PBEsol+D3(BJ) predicts that Bi4S4ICl3 (space group Pm) (remark: doubtful: it includes the strain energy of another functional's geometry) has a formation energy referenced to the Pnma phases of BiSCl and BiSI of 9.138 meV per atom.